Calculated properties

1. tetragonal Rh-Co compound Rh3Co5 [I-4m2]: SOGGA electronic density of states near the Fermi level (within about 0.4 eV) 1.467 states/eV per atom, spin polarisation in the vicinity of the Fermi level -29.49 %, largest atomic spin magnetic moment 1.758 Bohr magnetons
2. HfTi2Te6 [P-31m]: HISS computed bandgap 0.00 eV
3. monoclinic cerium nickel aluminum silicide CeNiAl3Si [Cm]: OFR2 (remark: doubtful: it includes the strain energy of another functional's geometry) energy of mixing ΔE_mix (reference states: CeNiAl4 and CeNiSi4, both in space group Cmcm) -14.49 meV per atom
4. rhombohedral Ru-Co-Ni compound Ru3Co2Ni2 (0001) surface [R-3m], film thickness 14.3 Å: r2SCAN magnetic moment 1.15 μB per atom
5. Mg6RhAg [C2/m], Zn substituting for Mg (13-fold site), 1 in 24: HISS electronic density of states near the Fermi level (within about 0.4 eV) 0.269 states/eV per atom
6. rhombohedral cesium lanthanum sulfide CsLaS2 [R-3m]: SCAN computed largest energy gap near the Fermi level 2.830 eV, computed highest occupied to lowest unoccupied eigenvalue gap 2.830 eV
7. WZ aluminum arsenide: PET-OMAD-S (machine-learned potential) heat of formation -0.43 eV atom⁻¹; vs lab value: AlAs (F-43m): formation enthalpy = -120 kJ/mol, or -0.6 eV/atom
8. tetragonal Eu-Cu-Ga compound EuCuGa3 [I4mm]: HSE06 (remark: not the ground state) electronic density of states near the Fermi level (within about 0.2 eV) 0.307 states/eV per atom, spin polarisation in the vicinity of the Fermi level 5.74 %, largest atomic spin magnetic moment 6.917 Bohr magnetons
9. monoclinic Ag2InSe2S (010) surface [Cc], film thickness 12.5 Å: HSE06 workfunction 6.16 eV
10. Pd3CuO6 [Cmmm], neutral Cu interstitial, 30-atom cell, from the pure elements: PBEsol formation enthalpy 0.88 eV
11. monoclinic hafnium tantalum telluride Hf2TaTe6 [C2/m], 2D slab, layer number N = 1: BEEF-vdW computed bandgap 0.00 eV
12. trigonal lanthanum bismuth sulfide La3Bi2S (11-20) surface [P-3m1], film thickness 4.5 Å: r2SCAN+SOC workfunction 2.89 eV